- Nb₁₂Al₃Sn in Pmmm, #47: DFT-r2SCAN ε2^inter(3 eV) 22, ε2^inter(5 eV) 11
- SrCoO3 in C2/c: DFT-HSE06 largest magnitude of the magnetisation integrated over one Co-centred atomic sphere 0.95 μB; vs lab value: SrCoO3 (cubic perovskite, Pm-3m): ordered moment = 2.5 μB (single crystal, for Co, high-pressure synthesis)
- ordered TiFeCoIn₀.₅Al₀.₅ in P-4m2, #115: DFT-r2SCAN occupation n_3d per Ti atom 3.0, centre of gravity of the occupied Ti 3d states with respect to the Fermi energy -1.87 eV, occupation n_3d per Fe atom 6.9, centre of gravity of the occupied Fe 3d states with respect to the Fermi energy -1.97 eV, occupation n_3d per Co atom 7.9, centre of gravity of the occupied Co 3d states with respect to the Fermi energy -2.02 eV
- RuSbAs in P2₁/c, #14: DFT-r2SCAN electron effective mass for density of states calculations 1.4 m₀, conduction-band effective DOS at 300 K 4.3e+19 cm⁻³, spacing of the two lowest CBs 0.40 eV, mh* 0.68 m₀, mdh* 1.1 m₀, NV (300 K) 3e+19 cm⁻³
- MgCo₂Ga in P4/mmm, #123: DFT-r2SCAN maximum spin moment within an atomic sphere 1.33 μB
- LaZnGa₄ in P6/mmm, #191: DFT-r2SCAN D(EF) 0.32 per eV per atom
- GaTeF in Pnnm: DFT-HSE06 calculated band gap 2.94 eV
- CsAgTiO₃ in C2/c, #15: DFT-r2SCAN average QTAIM atomic volume of Cs 34.9 Å^3, average QTAIM atomic volume of Ag 22.3 Å^3, average QTAIM atomic volume of Ti 7.8 Å^3, average QTAIM atomic volume of O 16.1 Å^3